DFT results

[Al(CH3)3···HOSiH2OSiH2OH]‡ transition state on the gas-phase pathway to Al(OSiH2OSiH2OH)(CH3)2 + CH4, singlet path; path: direct proton transfer from the second OH; second reactant: a molecular model of a pair of neighbouring silanols; surface modeled: silica
functional: ωB97X-D3(BJ)
length of the breaking Al–C bond: 1.97 Å
Mayer bond index of the breaking Al···C bond: 1.04
H-O distance (shorter breaking bond): 0.96 Å
H-O Mayer bond order (shorter breaking bond): 0.90
H-O distance (longer breaking bond): 1.15 Å
H-O Mayer bond order (longer breaking bond): 0.47

transition state of the gas-phase ligand exchange Ru(MeCp)2 + Al(CH3)3 → Ru(MeCp)(CH3) + Al(MeCp)(CH3)2, step 1 of 2 on the singlet surface
functional: ωB97X-D3(BJ)
Al–C separation for the bond created by the reaction: 2.31 Å
Mayer bond order (MBO) of the Al–C bond created during the reaction: 0.46

gas-phase reaction Al(CH3CH(CH3)O)(CH3)2 + CH3OH → Al(CH3CH(CH3)O)(CH3O)(CH3) + CH4
functional: ωB97X-D3(BJ)
reacting Al-C bond length in reactant 1: 1.95 Å
Al-C Mayer BO (reacting bond, reactant 1): 1.08
Hirshfeld charge of Al in the first reactant: 0.61 e
reacting H-O bond distance in reactant 2: 0.96 Å
second-reactant Mayer bond order for the H–O bond that undergoes reaction: 0.98

the transition state of the gas-phase ligand exchange TiCpCl3 + AlH3 → TiHCl3 + AlH2Cp, singlet path, step 1 of 2
functional: ωB97X-D3(BJ)
Al–C separation for the bond created by the reaction: 2.75 Å
Mayer bond order (MBO) of the Al–C bond created during the reaction: 0.10

first-order saddle point on the gas-phase protolysis pathway from AlH(CH3)Cl + H2 to AlH2Cl + CH4, singlet reaction channel
functional: ωB97X-D3(BJ)
length of the breaking Al–C bond: 2.10 Å
Mayer bond index of the breaking Al···C bond: 0.69
scissile H–H bond length: 1.07 Å
Mayer bond-order index for the dissociating H-H bond: 0.38
Al-H distance (forming bond): 1.74 Å
Mayer bond index for the forming Al-H bond: 0.49

an intermediate of the gas-phase ligand exchange ScCp2Cl + AlH3 → ScHCpCl + AlH2Cp, singlet, with both the old and the new bonds
functional: ωB97X-D3(BJ)
Al–C separation for the bond created by the reaction: 2.25 Å
Mayer bond order (MBO) of the Al–C bond created during the reaction: 0.44

an intermediate of the gas-phase ligand exchange Ti(CH3)Cl3 + AlH(CH3)2 → TiHCl3 + Al(CH3)3, singlet, with both the old and the new bonds
functional: ωB97X-D3(BJ)
Al–C separation for the bond created by the reaction: 2.18 Å
Mayer bond order (MBO) of the Al–C bond created during the reaction: 0.45